First-principles data

Compound	Space group	Case	Functional	Remark	Result
InGaAlAs3	P3m1	-	HSE03	-	calculated smallest direct gap 0.828 eV
TiNiAl	Amm2	+3% [010] uniaxial strain, lateral dimensions fixed	LDA	-	density of states within about 0.4 eV of the Fermi level 1.022 states/eV per atom; spin polarisation near the Fermi level 5.26 %; largest spin moment on one atom 0.370 μB; energy relative to the unstrained cell 9.637 meV/atom; uniaxial stress, positive in tension 7.776 GPa
GeBi3InTe7	P3m1	under 3 GPa	LDA	doubtful: the gap is so narrow that the bands may be crossed or inverted	calculated smallest direct gap 0.439 eV
GeSi5	Cm	(001) biaxial strain, ε = +2.4%	GGA-PBEsol	-	volume 23 Å³/atom